Simulation summary

Crystal & Space group & Functional & Result \\
\hline
NbRh6Pt2 intermetallic & C2/m, no. 12 & r2SCAN & unscreened Drude plasma frequency ħω_p 4.33 eV; lowest bare plasma energy over all polarisations 4.13 eV; −Re(ε)/Im(ε) at a wavelength of 633 nm 0.49; fraction of incident sunlight absorbed by an opaque specimen 24 %; visible light transmittance of a 10 nm film 11 %; hyperbolic bandwidth 0.00 eV \\
Mg3Rh2PdIn3 intermetallic & P-62m, no. 189 & r2SCAN & unscreened Drude plasma frequency ħω_p 4.84 eV; lowest bare plasma energy over all polarisations 4.00 eV; first (lowest) plasmon energy 12.34 eV; −Re(ε)/Im(ε) at a wavelength of 633 nm 0.20; fraction of incident sunlight absorbed by an opaque specimen 38 %; visible light transmittance of a 10 nm film 35 % \\
lanthanum ruthenium rhodium phosphide LaRuRhP2 & I-4m2, no. 119 & r2SCAN & unscreened Drude plasma frequency ħω_p 3.95 eV; lowest bare plasma energy over all polarisations 3.81 eV; first (lowest) plasmon energy 16.82 eV; fraction of incident sunlight absorbed by an opaque specimen 49 %; visible light transmittance of a 10 nm film 29 %; hyperbolic bandwidth 0.00 eV \\
Y4AgSeS2 & P2/m & r2SCAN & unscreened Drude plasma frequency ħω_p 3.22 eV; lowest bare plasma energy over all polarisations 2.94 eV; first (lowest) plasmon energy 12.77 eV; −Re(ε)/Im(ε) at a wavelength of 633 nm 0.23; fraction of incident sunlight absorbed by an opaque specimen 47 %; visible light transmittance of a 10 nm film 43 % \\
As2Si2TiV & P4mm, no. 99 & r2SCAN & unscreened Drude plasma frequency ħω_p 3.18 eV; lowest bare plasma energy over all polarisations 1.83 eV; first (lowest) plasmon energy 20.00 eV; fraction of incident sunlight absorbed by an opaque specimen 49 %; visible light transmittance of a 10 nm film 16 %; hyperbolic bandwidth 0.00 eV \\
LaNi3PdB & P6/mmm & r2SCAN & unscreened Drude plasma frequency ħω_p 3.55 eV; lowest bare plasma energy over all polarisations 2.50 eV; first (lowest) plasmon energy 19.97 eV; fraction of incident sunlight absorbed by an opaque specimen 42 %; visible light transmittance of a 10 nm film 19 %; hyperbolic bandwidth 0.00 eV \\
titanium rhodium phosphide Ti3RhP2 & P-4m2, no. 115 & r2SCAN & unscreened Drude plasma frequency ħω_p 2.37 eV; lowest bare plasma energy over all polarisations 1.95 eV; first (lowest) plasmon energy 19.26 eV; fraction of incident sunlight absorbed by an opaque specimen 42 %; visible light transmittance of a 10 nm film 19 %; hyperbolic bandwidth 0.00 eV \\
Rh4IrPt3 intermetallic & C2/m, no. 12 & r2SCAN & unscreened Drude plasma frequency ħω_p 6.76 eV; lowest bare plasma energy over all polarisations 6.54 eV; −Re(ε)/Im(ε) at a wavelength of 633 nm 1.1; fraction of incident sunlight absorbed by an opaque specimen 17 %; visible light transmittance of a 10 nm film 12 %; hyperbolic bandwidth 0.00 eV \\
ordered NiGe0.25Si0.75 & P21/m, no. 11 & r2SCAN & unscreened Drude plasma frequency ħω_p 5.28 eV; lowest bare plasma energy over all polarisations 4.69 eV; first (lowest) plasmon energy 20.50 eV; fraction of incident sunlight absorbed by an opaque specimen 46 %; visible light transmittance of a 10 nm film 21 %; hyperbolic bandwidth 0.00 eV \\
Sc4AuZn3 intermetallic & P4/mmm, no. 123 & r2SCAN & unscreened Drude plasma frequency ħω_p 3.21 eV; lowest bare plasma energy over all polarisations 3.11 eV; first (lowest) plasmon energy 12.94 eV; −Re(ε)/Im(ε) at a wavelength of 633 nm 0.00; fraction of incident sunlight absorbed by an opaque specimen 47 %; visible light transmittance of a 10 nm film 33 % \\
Dy2Cu2In intermetallic & P4/mbm, no. 127 & r2SCAN & unscreened Drude plasma frequency ħω_p 3.92 eV; lowest bare plasma energy over all polarisations 3.27 eV; first (lowest) plasmon energy 13.41 eV; −Re(ε)/Im(ε) at a wavelength of 633 nm 0.13; fraction of incident sunlight absorbed by an opaque specimen 41 %; visible light transmittance of a 10 nm film 34 % \\
scandium zinc arsenide Sc6ZnAs2 & P-62m, no. 189 & r2SCAN & unscreened Drude plasma frequency ħω_p 1.86 eV; lowest bare plasma energy over all polarisations 1.52 eV; first (lowest) plasmon energy 15.41 eV; −Re(ε)/Im(ε) at a wavelength of 633 nm 0.07; fraction of incident sunlight absorbed by an opaque specimen 53 %; visible light transmittance of a 10 nm film 37 % \\